Calculated properties

1. YNiO3 [Pnma, No. 62]: r2SCAN maximum local magnetic moment 1.32 μ_B, energy of the lowest non-ferromagnetic order relative to the ferromagnetic state 11 meV per magnetic atom [lab value: YNiO3 (monoclinic perovskite, P21/c): ordered moment 1.4 μB (for Ni, Ni2+ site of charge-disproportionated structure)]